monoclinic MgV2O2F8 (C2/m), nanosheet, 1L; r2SCAN+D3(BJ); ionization potential: 10.24 eV
tetragonal LiInSe2 (I41/amd), Cl_Se defect, on 1 of 16 sublattice sites; optPBE-vdW (remark: doubtful: it includes the strain energy of another functional's geometry); substitution energy: -1.41 eV
MnAs2F12, sheet; HISS; ionization potential: 10.87 eV
tetragonal BaAg2BiAs (P4/nmm); MACE-MPA-0 (machine-learned potential); energy of formation: -0.48 eV per atom
WIrCo2, (010)-oriented film, t_film ≈ 9 Å, surface ∥ parent {10-10}_hex, Ru replacing the outermost Ir; r2SCAN; net moment: 0.58 μB per atom
CaSc2Zn9 (C2/m), (100) surface, 4.3 Å film; HSE06; calculated band gap: 0.00 eV
hexagonal MnSn (P6/mmm); r2SCAN; energy of formation: -0.03 eV per atom
BaZnSe2 (P42/m), (101) surface, 12.8 Å film; HSE03+SOC; ionization potential: 5.78 eV
BaPt2Al2 (P4/nmm), (100) surface, 11.1 Å film; rev-vdW-DF2 (remark: doubtful: it includes the strain energy of another functional's geometry); surface energy: 1.00 J/m²
tetragonal LaBiO2Te (I4mm), Ge_Bi defect, on 1 of 5 sublattice sites; PBEsol; substitution energy: 0.97 eV
stannite Cu2CdGeSe4; SCAN+rVV10 (remark: doubtful: it includes the strain energy of another functional's geometry); energy of formation: -0.36 eV per atom
triclinic ScSb3Se6 (P1), neutral Se_Sb defect (site 2 of 3), 30-atom supercell; rVV10; mean outward shift of the defect site's first shell of neighbours: -0.015 Å; largest shift of a host atom: 0.257 Å
corundum-type Ti2O3, Y_Ti defect, on 1 of 16 sublattice sites; SevenNet-0 (machine-learned potential); substitution energy: -0.91 eV
tetragonal InGaAl2P4 (P-4m2), Cd_Al defect (site 3 of 3), on 1 of 8 sublattice sites; r2SCAN; substitution energy: 2.07 eV
monoclinic TaNb10 (C2/m), (100) surface, film 16.2 angstroms in thickness; HSE12s; density of states within about 0.2 eV of the Fermi level: 1.158 states/eV per atom
hexagonal Ti3Ir2NiAl3 (P-62m), neutral V_Ti defect, 27-atom supercell, referenced to the pure elements; SevenNet-0 (machine-learned potential); defect formation energy: 2.20 eV
monoclinic ordered PbSe0.5Te0.5 (P2/m), (110) surface, film 7.7 angstroms in thickness; HSE06; ionization potential: 5.21 eV
trigonal Al4PAsSb2 (P3m1); r2SCAN+SOC; calculated smallest direct gap: 0.557 eV
wolframite-type GaTaO4 (P2/c), Re_Ta defect, on 1 of 4 sublattice sites; r2SCAN; calculated gap between filled and empty levels: 0.632 eV
tetragonal LaCr2P2 (I4/mmm), Co_Cr defect, on 1 of 10 sublattice sites; mTASK (remark: doubtful); density of states within about 0.4 eV of the Fermi level: 0.480 states/eV per atom; spin polarisation near the Fermi level: -21.10 %; net spin moment of the cell: 23.59 μB; largest spin moment on one atom: 2.911 μB
rhombohedral ordered Hg0.5Zn0.5O (R-3m), (11-20) surface, film 8.0 angstroms in thickness; r2SCAN; electron affinity: 4.20 eV
InPS2Se2 (C2), (100) surface, 11.8 Å film; HSE06; calculated smallest direct gap: 2.636 eV
monoclinic HgZn2Se3 (Cc), Cd_Hg defect, on 1 of 6 sublattice sites; r2SCAN; substitution energy: -1.03 eV
hexagonal SrPd2In (P63/mmc), (10-10) surface, film 7.9 angstroms in thickness; PET-OMAD-S (machine-learned potential); surface energy: 1.11 J/m²
LaIrAl3 (I4mm), (100) surface, 8.6 Å film; MGGAC; work function: 3.88 eV
monoclinic TaAs2 (C2/m), (010) surface, film 8.4 angstroms in thickness; HISS; calculated band gap: 0.00 eV
TiFeCuAl (F-43m), (110) surface, 4.1 Å film; LDA; work function: 4.28 eV
YVO4 (I41/amd), Ir substituting for Y, 1 in 6; PBEsol; substitution energy: 10.83 eV
orthorhombic RbKAuP (Ama2), As_P defect, on 1 of 8 sublattice sites; PBEsol; substitution energy: -0.03 eV
orthorhombic La3Al3Si (Imm2), (010) surface, film 8.8 angstroms in thickness; PET-MAD-S 1.6 (machine-learned potential); surface energy: 1.19 J/m²
trigonal BaTlAs (P3m1), (11-20) surface, film 11.5 angstroms in thickness; HSE06; calculated band gap: 0.93 eV
tetragonal La4Y4Sc (I4/mmm); PBEsol; volume: 31.8 Å³ per atom